First-principles data

1. a-SiO2 (4.1 Si-CH3/nm²), C atom (bonded to 3 H and Al; one of 2 alike) of intact adsorbed AlMe2Cl, surface concentration Γ = 0.69 nm⁻²: r2SCAN on r2SCAN+rVV10 geometries (remark: one small patch, and a learned potential made the glass) Bader atomic charge q(C) in the electronic ground state -0.69 e, Bader atomic charge q(C) in the core-hole final state, hole charge counted -1.34 e, Bader electrons gained by the adsorbate upon core-hole creation (overestimates the charge transfer) 0.06